With DFT-PBEsol, we obtain for ScNbO4 (space group P21/c) a formation energy of -3.04 eV per atom.
With optB86b-vdW, we obtain for TiTaNbC3 (space group P3m1) (+2.25% biaxial strain in the (10-10) plane, other dimensions held) a density of states within about 0.2 eV of the Fermi level of 0.333 states/eV per atom.
Calculations on tetragonal ScAlN2 (scandium aluminum nitride) (space group P4/mmm) (+0.8% biaxial strain in the (110) plane) with DFT (LDA) (remark: without LO-TO splitting) yield a highest zone-center phonon frequency of 637 cm⁻¹.
Calculations on tetragonal RbK2Mn2F7 (rubidium potassium manganese fluoride) (space group I4/mmm) (+1.5% biaxial strain in the (001) plane) with DFT-r2SCAN (remark: not the ground state) yield a lowest optical phonon at the zone centre (negative if imaginary) of 59.58 cm⁻¹.
Calculations on orthorhombic Mn-Fe-Co compound MnFe2Co2 (space group Imm2) (-1% uniaxial strain along [100]) with MEAM (force field) yield a volume of 11.7 Å³ per atom.
Calculations on trigonal LiGaS2 (lithium gallium sulfide) (space group P3m1) with PET-MAD-S 1.6 (machine-learned potential) yield a formation energy of -1.09 eV per atom.
Calculations on monoclinic Bi-Pd compound BiPd (space group P2_1/c) with DFT-PBE yield a density of states within about 0.4 eV of the Fermi level of 0.469 states/eV per atom and an energy relative to the Cmc21 structure of -3.85 meV/atom.
Calculations on trigonal InGa5P6 (indium gallium phosphide) (space group P3m1) (+1.8% shear strain between [1-100] and [11-20]) with DFT-r2SCAN yield a calculated smallest direct gap of 1.193 eV.
Calculations on tetragonal CaAgCoAs2 (calcium silver cobalt arsenide) (space group I-4m2) (-2.25% biaxial strain in the (110) plane, other dimensions held) with DFT-PBEsol (remark: not the ground state) yield a net magnetic moment of 0.13 μB per atom.
Calculations on monoclinic LaAlTa2Se8 (lanthanum aluminum tantalum selenide) (space group C2) with DFT-r2SCAN yield a formation energy of -1.01 eV per atom.
Calculations on monoclinic BaSc2ZrS4 (barium scandium zirconium sulfide) (space group C2/m) with DFT-PBEsol yield a calculated band gap of 0.00 eV.
Calculations on orthorhombic GeZrO3 (space group Amm2) with DFT-PBEsol yield a volume of 13.9 Å³ per atom.